First-principles data

SrCa2F6 [P-31m, No. 162], +1.6% biaxial strain parallel to (0001) | HISS | softest optical mode frequency at q = 0 (negative if unstable): 77.00 cm-1
CdHgZn2Se4 [Cm], +1% uniaxial strain along [100] | DFT (r2SCAN) | softest optical mode frequency at q = 0 (negative if unstable): 23.65 cm-1
strontium zincate [R-3m, No. 166] | DFT-PBEsol | softest optical mode frequency at q = 0 (negative if unstable): 117.5 cm-1 | ⟨ε_∞⟩: 3.451 | directionally averaged long-wavelength refractive index: 1.858 | n_e − n_o: 0.158
ordered Ga0.25Al0.25In0.5Sb [Cm, No. 8] | SevenNet-0 (machine-learned potential) | softest optical mode frequency at q = 0 (negative if unstable): 40.07 cm-1
B20 cobalt monosilicide [P213, No. 198], +3% [111] uniaxial strain, lateral dimensions fixed | vdW-DF2 | softest optical mode frequency at q = 0 (negative if unstable): 122.8 cm-1
Fe2Pd2Al [R-3m, No. 166] | DFT (r2SCAN) | softest optical mode frequency at q = 0 (negative if unstable): 144.4 cm-1
B2NSb [R3m, No. 160] | DFT (r2SCAN) | softest optical mode frequency at q = 0 (negative if unstable): -244.5 cm-1
Zn2BiSbO6 [R-3, No. 148] | hybrid DFT (HSE06) (remark: doubtful: two programs disagree under PBEsol) | softest optical mode frequency at q = 0 (negative if unstable): -41.90 cm-1
strontium hafnium oxide [Cmcm, No. 63] | DFT-PBEsol | softest optical mode frequency at q = 0 (negative if unstable): -79.19 cm-1 | ⟨ε_∞⟩: 4.479 | directionally averaged long-wavelength refractive index: 2.116
Y2NiZnC [P4/mmm, No. 123] | DFT-PBEsol | softest optical mode frequency at q = 0 (negative if unstable): 64.16 cm-1 | ρ_ph(300 K) in the ab plane: 43.53 μΩ cm | c-axis resistivity due to electron-phonon scattering at 300 K: 25.94 μΩ cm | electron-phonon mass enhancement parameter λ: 0.442 | electronic MFP λ_e (T = 300 K): 3.886 nm
CuGePS [R3m, No. 160] | HSEsol | softest optical mode frequency at q = 0 (negative if unstable): 76.70 cm-1
Ti3Pt3GeSi2 [Imm2, No. 44] | DFT-PBEsol | softest optical mode frequency at q = 0 (negative if unstable): 100.5 cm-1